formula, symmetry, system, measured, functional, result
wurtzite indium antimonide, "P6_3mc, #186", "(10-10) face, 4.0 Å slab", InSb (F-43m): ionisation energy = 4.77 eV, DFT-PBE, VBM depth below vacuum 4.66 eV
ordered Sn0.5Ge0.5O2, "Cmmm, #65", -, -, PBE+D3(BJ), calculated bandgap energy 0.79 eV
NaBiF4 (sodium bismuth fluoride), "R-3m, #166", -, -, DFT-PBE, elastic constant C33 52.89 GPa; elastic constant C44 20.70 GPa
CoNiSi4, "P4/mmm, #123", "(101) face, 12.3 Å slab", -, DFT-PBEsol, E_surf 1.56 J m⁻²